Computed values

Q: What does HSE12 give for monoclinic RbNa2Sc3Se6 (space group Cm, #8)?
A: The computed minimum vertical band gap is 3.278 eV.

Task: estimate the HSE06 result for cubic Pb6SiO8 (space group F-43m, #216).
Answer: computed bandgap 3.1 eV

Q: What does HSE06 give for monoclinic ordered Sn0.5Ge0.5S0.75Se0.25 (space group Cm, #8) (+1% isotropic strain within the (001) plane)?
A: The computed minimum vertical band gap is 0.226 eV.

Q: What does LDA give for tetragonal CsRbCaBr4 (space group I4mm, #107)?
A: The atomic volume is 36 Å3/atom.